First-principles data

Task: estimate the collision-limit rate theory on PBE0-D3(BJ)//ωB97X-D3(BJ) result for the gas-phase ligand exchange Rh(CH2CHCH2)(CO)2 + Zn(C2H5)2 → Rh(C2H5)(CO)2 + Zn(CH2CHCH2)(C2H5) (remark: not checked against measurements; no saddle was found, and the real rate may be far lower; one step's saddle wasn't found in DFT).
Answer: base-10 logarithm of an upper limit to the limiting high-pressure rate constant k∞ in cm³ molecule⁻¹ s⁻¹ at 100 °C -21.8, base-10 logarithm of an upper limit to the limiting high-pressure rate constant k∞ in cm³ molecule⁻¹ s⁻¹ at 200 °C -19.1, base-10 logarithm of an upper limit to the limiting high-pressure rate constant k∞ in cm³ molecule⁻¹ s⁻¹ at 300 °C -17.3 and base-10 logarithm of an upper limit to the limiting high-pressure rate constant k∞ in cm³ molecule⁻¹ s⁻¹ at 400 °C -16.0

Task: estimate the HSE06 on r2SCAN geometries result for an O atom (bonded to 3 In; 3.50 Å from the defect) at an O vacancy (charge +2; the missing O was bonded to 4 In; nearest metals In at 2.1 Å, In at 2.4 Å, In at 2.5 Å, In at 2.6 Å and Zn at 3.7 Å) in amorphous mixed oxide of indium, gallium and zinc in the atomic proportions 5:1:3 (remark: such values missed their lab check; a learned potential made the glass).
Answer: NQCC C_Q for ¹⁷O 6.29 MHz

Task: estimate the r2SCAN+rVV10 result for the reaction PH2(tBu) → PH2* + tBu* (PH2(tBu) = (tert-butyl)phosphine) on bare Si(100), with buckled dimers (p(2×2)) (1.18 nm² cell).
Answer: lower bound on the imaginary frequency of the transition state 201 cm⁻¹

Task: estimate the ωB97M-V/SMD//B3LYP-D4 with no outer waters result for [MoOF5]⁻(aq) (singlet state, octahedral geometry).
Answer: HOMO energy -12.560 eV, E_LUMO (possibly a diffuse state) -1.786 eV, gas-to-solution transfer energy (continuum solvent model) -203.5 kJ/mol and magnitude of the dipole moment with the center of mass as origin 2.85 D

Task: estimate the one-shot HSE06 on r2SCAN+rVV10 orbitals and geometries result for a free-standing (001) slab of nonpolar orthorhombic (Pbcn) ZrO2 with 2 cation layers (pristine surface, indexed using lattice parameters 5.0, 5.6 and 5.2 Å) (remark: not checked against measurements; the Pbcn crystal isn't quite a minimum; the film left that phase as it relaxed, and what it became depends on the search).
Answer: surface excess energy per unit area relative to the parent crystal, averaged over both sides 1.131 J/m2 and E − E(bulk monoclinic P21/c) 1105.0 meV per cation

Task: estimate the HSE06 + transition-state theory with r2SCAN prefactors result for H at an interstitial site in amorphous InGaZnO4 formed by cooling at 270 K/ps (number of atoms: 168, sample index: 6) (remark: a learned potential made the glass; the activation energy is too high, to judge by measurements).
Answer: Ea from an Arrhenius fit of the defect diffusivity over 100–400 °C, charge state +1 1.29 eV and log10 of the frequency factor D0 for diffusion in cm²/s, charge +1, 100–400 °C -2.0

Q: What does ωB97X-D3(BJ) give for gaseous InBr3 (name: indium tribromide)?
A: The harmonic wavenumber of normal mode 1 of 6 in order of increasing frequency is 63 cm⁻¹, the harmonic wavenumber of normal mode 2 of 6 in order of increasing frequency is 64 cm⁻¹, the harmonic wavenumber of normal mode 3 of 6 in order of increasing frequency is 82 cm⁻¹, the harmonic wavenumber of normal mode 4 of 6 in order of increasing frequency is 227 cm⁻¹, the harmonic wavenumber of normal mode 5 of 6 in order of increasing frequency is 304 cm⁻¹ and the harmonic wavenumber of normal mode 6 of 6 in order of increasing frequency is 304 cm⁻¹.

Task: estimate the ωB97M-V//ωB97X-D3(BJ) result for gaseous MoO2Cl (name: chlorodioxomolybdenum) (remark: not checked against measurements).
Answer: vertical IP 9.73 eV, first adiabatic ionization energy 9.43 eV and E(neutral) − E(anion) with both at the neutral equilibrium geometry 2.24 eV

Q: What does r2SCAN on r2SCAN+rVV10 geometries give for intact adsorbed Pt(MeCp)Me3 on clean (010) face of orthorhombic NiSi (Pnma, shortest axis b) (surface concentration Γ = 0.89 nm⁻²) (remark: the thin slab distorts; the surface is metastable, as it has a lower form; partly dissociated, with a bond stretched by over 18%; at best metastable, as a reacted form is lower)?
A: The work function after adsorption is 4.09 eV.

Task: estimate the r2SCAN+rVV10 result for antipolar orthorhombic (Pbca) HfO2 co-doped with 3.12 cat.% Y and 3.12 cat.% Ta (zero pressure, one Hf30YTaO64 SQS).
Answer: average AIM (Bader) charge of Y 2.25 e, average AIM (Bader) charge of Hf 2.73 e, average AIM (Bader) charge of Ta 3.04 e and average AIM (Bader) charge of O -1.36 e

Task: estimate the harmonic transition-state theory on rev-vdW-DF2 result for the elementary step H2* → 2H* on Ru(0001) with a H precoverage of 13.8 × 10¹⁴ atoms/cm² (lateral cell area: 1.02 nm²) (remark: this method missed its lab check on clean surfaces' barriers).
Answer: log10 kb (s⁻¹ per site, unit coverages) at 300 °C 6.9 and log10(reaction probability per collision from the gas) at 300 °C, site blocking by the layer ignored -0.2

Q: What does r2SCAN-D4//ωB97X-D3(BJ) give for the gas-phase ion-pair formation e⁻ + GaMe2(AsH3) → GaMe(AsH3)⁺ + CH3⁻ + e⁻ (remark: not checked against measurements)?
A: The thermochemical onset at 0 K is 8.59 eV.

Q: What does r2SCAN+rVV10 give for the reaction MoO2Br2 → MoO2Br2(HO)* (in which the surface's Si-O bond parts, with what it took from the surface in brackets) on β-Si3N4(0001) with surface group densities of 6.0 nm⁻² (OH) and 6.0 nm⁻² (NH) (slab cell with a surface area of 1.50 nm²) (remark: not checked against measurements; the slab has a lower form)?
A: The reaction energy to the adsorbed products relative to the separated reactants (annealed surface) is -0.55 eV.

Task: estimate the r2SCAN+rVV10 with HSE06 band edges result for an iodine atom occupying a sulfur lattice site (I_S) in 2H-WS2 in P63/mmc (remark: a charge may not be stable; this method missed its lab check).
Answer: lowest stable charge state -1 e

Q: What does r2SCAN + T-matrix and Boltzmann transport give for F on O's site in wurtzite BeO in P63mc (charge +1, no free-carrier scattering, 1e20 defects/cm³, 300 K, relaxation-time approximation) (remark: this method missed its lab check on dopants that give free carriers; the defect's scattering is probably a little low)?
A: The frequency below which phonons carry 50% of the heat is 9.4 THz and the phonon MFP at 50% thermal conductivity accumulation is 61 nm.

Task: estimate the r2SCAN+rVV10 result for a free-standing HfO2 slab (parent phase: polar orthorhombic Pca21, orientation: (010), cation layers: 2) (polar along c, each face carrying 2 H2O per 26 Å² surface cell) (remark: not checked against measurements).
Answer: average Bader charge per cation in cation layer 1 from each surface, both sides averaged 2.66 e